DFT results

At the rev-vdW-DF2 level, K₂La₂Se₃ (R3̄m, no. 166) shows a barrier height for layer gliding of 0.28 meV/Å^2 and a sliding barrier ΔE_slide (larger value if there are two inequivalent gaps) of 0.28 meV/Å^2.
According to r2SCAN+D4, LiB (R3̄m, no. 166) has a barrier height for layer gliding of 1.28 meV/Å^2 and a sliding barrier ΔE_slide (larger value if there are two inequivalent gaps) of 1.28 meV/Å^2.
At the r2SCAN+rVV10 level, TaS₂ (Ama2, no. 40) shows a barrier height for layer gliding of 0.24 meV/Å^2 and a sliding barrier ΔE_slide (larger value if there are two inequivalent gaps) of 0.24 meV/Å^2.
At the r2SCAN+rVV10 level, SbAsO₃ (P2₁/c, no. 14) shows a barrier height for layer gliding of 4.20 meV/Å^2 and a sliding barrier ΔE_slide (larger value if there are two inequivalent gaps) of 4.20 meV/Å^2.
According to r2SCAN+rVV10, ordered W₀.₅Mo₀.₅Se₂ (Ama2, no. 40) has a barrier height for layer gliding of 0.25 meV/Å^2 and a sliding barrier ΔE_slide (larger value if there are two inequivalent gaps) of 0.25 meV/Å^2.
According to r2SCAN+rVV10, Nb₂Se₃ (P6₃/mmc, no. 194) has a barrier height for layer gliding of 1.65 meV/Å^2 and a sliding barrier ΔE_slide (larger value if there are two inequivalent gaps) of 1.65 meV/Å^2.
According to r2SCAN+rVV10, InSbTe₃ (P321, no. 150) has a barrier height for layer gliding of 0.80 meV/Å^2 and a sliding barrier ΔE_slide (larger value if there are two inequivalent gaps) of 0.91 meV/Å^2.
At the r2SCAN+rVV10 level, 1T-NbTe₂ (P3̄m1, no. 164) shows a barrier height for layer gliding of 2.49 meV/Å^2 and a sliding barrier ΔE_slide (larger value if there are two inequivalent gaps) of 2.49 meV/Å^2.
According to rev-vdW-DF2, AlS (P6̄2c, no. 190) has a barrier height for layer gliding of 0.32 meV/Å^2 and a sliding barrier ΔE_slide (larger value if there are two inequivalent gaps) of 0.32 meV/Å^2.
At the r2SCAN+D4 level, Nb₅Sb₉Se₂₀ (P1, no. 1) shows a barrier height for layer gliding of 1.29 meV/Å^2 and a sliding barrier ΔE_slide (larger value if there are two inequivalent gaps) of 1.29 meV/Å^2.
According to r2SCAN+rVV10, Mg₁₀(CN₂)₉BrCl (P3̄m1, no. 164) has a barrier height for layer gliding of 0.84 meV/Å^2.
According to r2SCAN+rVV10, tetradymite (Bi₂Te₂S) has a barrier height for layer gliding of 2.08 meV/Å^2 and a sliding barrier ΔE_slide (larger value if there are two inequivalent gaps) of 2.08 meV/Å^2.